First-principles data

At the vdW-DF3-opt1 level, GaInTi₆N₂ (No. 225) (remark: doubtful: the cell and its end members may not have kept one structure) shows a ΔE_mix vs. Pm3̄m Ti₃InN and Pm3̄m Ti₃GaN of 7.636 meV/atom.